orthorhombic NSc2Ti [Immm, no. 71], (001) surface
functional: r2SCAN+rVV10
E_surf: 1.42 J/m2

orthorhombic Co3Fe2Th [Cmmm, no. 65], (041) surface
functional: r2SCAN
remark: perhaps lowered by a distortion
E_surf: 1.86 J/m2

TaIrSi [Pnma], (012) surface
functional: r2SCAN
E_surf: 2.64 J/m2

cubic ordered Ge0.125Si0.875 [P-43m, no. 215], (211) surface
functional: r2SCAN
E_surf: 1.53 J/m2

Ir8SiAs23 [Pm], (100) surface
functional: r2SCAN
E_surf: 1.23 J/m2

Cs2ZnZrSe4 [Fddd], (011) surface
functional: r2SCAN
E_surf: 0.13 J/m2

orthorhombic Ag2AlCa6 [Immm, no. 71], (100) surface
functional: r2SCAN
E_surf: 0.63 J/m2

monoclinic GaLu15O16Se8 [Cm, no. 8], (120) surface
functional: r2SCAN
E_surf: 0.72 J/m2

orthorhombic cesium monoantimonide [P2_12_12_1, no. 19], (010) surface
functional: r2SCAN+rVV10
E_surf: 0.25 J/m2

tetragonal As2O2Sr2Zn3 [I4/mmm, no. 139], (118) surface
functional: r2SCAN
E_surf: 0.82 J/m2

VCr [Pm-3m], (221) surface, no spin
functional: PBEsol
E_surf: 3.51 J/m2

triclinic Ba8N24SW7 [P1, no. 1], (001) surface
functional: r2SCAN
remark: may be polar
E_surf: 0.80 J/m2

hexagonal B2GdIr3 [P6/mmm, no. 191], (30-31) surface
functional: r2SCAN
E_surf: 2.13 J/m2

monoclinic C4CoPr3 [C2/m, no. 12], (310) surface, treated as non-magnetic
functional: r2SCAN
E_surf: 1.19 J/m2

monoclinic B8P8RuSi15 [C2, no. 5], (11-1) surface
functional: r2SCAN
remark: may be polar
E_surf: 1.77 J/m2

Zn2BeO3 [Imm2], (132) surface
functional: r2SCAN
E_surf: 1.17 J/m2

monoclinic CdCu2GeS3Se [Cm, no. 8], (001) surface
functional: r2SCAN
E_surf: 0.36 J/m2

hexagonal InN2Ti3 [P6_3/mmc, no. 194], (10-12) surface
functional: r2SCAN
E_surf: 1.69 J/m2

orthorhombic BiOS [Cmce, no. 64], (210) surface
functional: r2SCAN+rVV10
E_surf: 0.55 J/m2

alpha-lanthanum metal, (10-12) surface
functional: r2SCAN+rVV10
E_surf: 0.90 J/m2

La2Pd3Cd [Pnma], (110) surface
functional: r2SCAN
E_surf: 1.07 J/m2

triclinic Ag8Bi7Cl40InK8 [P-1, no. 2], (112) surface
functional: r2SCAN
E_surf: 0.12 J/m2

orthorhombic Ge2N2O [Cmc2_1, no. 36], (100) surface
functional: r2SCAN
E_surf: 1.99 J/m2

orthorhombic Fe6Ga6Sm [Immm, no. 71], (101) surface
functional: r2SCAN
E_surf: 1.59 J/m2

monoclinic CdO3Zn2 [Cc, no. 9], (22-1) surface
functional: r2SCAN
remark: may be polar
E_surf: 1.31 J/m2

orthorhombic InMg2Pt3 [Cmmm, no. 65], (010) surface
functional: r2SCAN
E_surf: 1.37 J/m2

V5GeSi2 [Fmmm], (001) surface
functional: r2SCAN
E_surf: 2.42 J/m2

orthorhombic GaNdNi [Pnma, no. 62], (211) surface, treated as non-magnetic
functional: r2SCAN
E_surf: 1.19 J/m2

orthorhombic potassium metatitanate [Cmcm, no. 63], (110) surface
functional: r2SCAN
E_surf: 0.49 J/m2

triclinic Al8In3Sb12W [P1, no. 1], (2-11) surface
functional: r2SCAN+rVV10
E_surf: 0.72 J/m2

rhombohedral Cu3O6Ru [R-3, no. 148], (11-20) surface
functional: r2SCAN
E_surf: 0.85 J/m2

Heusler GeLiPd2, (221) surface
functional: r2SCAN
E_surf: 0.99 J/m2